Computed values

tetragonal AlInP₂ (P4̄m2); PBEsol+D3(BJ)-ATM+SOC; lowest optical phonon at the zone centre (negative if imaginary) 57.71 cm⁻¹
Sr4CaS5 (I4/mmm); HSE06; lowest optical phonon at the zone centre (negative if imaginary) 55.54 cm⁻¹
tetragonal Co₂IrNb (P4/mmm), +0.8% (110) biaxial strain; PET-OMat-S (machine-learned potential); lowest optical phonon at the zone centre (negative if imaginary) 134.4 cm⁻¹
orthorhombic Zn₄CdSe₄Te (Imm2); PET-MAD-S 1.6 (machine-learned potential); lowest optical phonon at the zone centre (negative if imaginary) 35.28 cm⁻¹; mean lattice thermal conductivity at 300 K 6.645 W/(m K); mean lattice thermal conductivity at 300 K with a single isotope of each element 6.865 W/(m K)
rhombohedral Mg₂SCl₂ (R3̄m); PET-OMat-S+D3(BJ) (machine-learned potential); lowest optical phonon at the zone centre (negative if imaginary) 103.1 cm⁻¹; mean lattice thermal conductivity at 300 K 6.471 W/(m K); lattice thermal conductivity across the c axis at 300 K 9.171 W/(m K); lattice thermal conductivity along the c axis at 300 K 1.069 W/(m K); mean lattice thermal conductivity at 300 K with a single isotope of each element 6.612 W/(m K)
monoclinic Sn₃SSe₂ (C2/c), with the lattice vectors of Pb₃SSe₂; PET-OMat-S (machine-learned potential); lowest optical phonon at the zone centre (negative if imaginary) -80.70 cm⁻¹
tetragonal In₂LiSbS₂ (I4̄m2); PET-OMat-S (machine-learned potential); lowest optical phonon at the zone centre (negative if imaginary) 35.34 cm⁻¹; mean lattice thermal conductivity at 300 K 6.391 W/(m K); lattice thermal conductivity across the c axis at 300 K 8.064 W/(m K); mean lattice thermal conductivity at 300 K with a single isotope of each element 6.413 W/(m K)
Zn5Se4Te (I-4m2); HSE06; lowest optical phonon at the zone centre (negative if imaginary) 48.25 cm⁻¹
D022 tantalum trialuminide (I4/mmm), +1% (001) biaxial strain; r²SCAN; lowest optical phonon at the zone centre (negative if imaginary) 162.7 cm⁻¹
tetragonal Ta₃ZrSi₄Te₄ (I4mm), under biaxial strain of +2.4% in the (001) plane, other dimensions fixed; r2SCAN+D3(BJ); lowest optical phonon at the zone centre (negative if imaginary) 68.97 cm⁻¹
TaNb2Te6H3 (Cm); rVV10; lowest optical phonon at the zone centre (negative if imaginary) 99.22 cm⁻¹
tetragonal AlIn₆P₇ (I4̄m2); r²SCAN; lowest optical phonon at the zone centre (negative if imaginary) 45.30 cm⁻¹; mean lattice thermal conductivity at 300 K 32.75 W/(m K); lattice thermal conductivity across the c axis at 300 K 38.33 W/(m K); mean lattice thermal conductivity at 300 K with a single isotope of each element 32.90 W/(m K)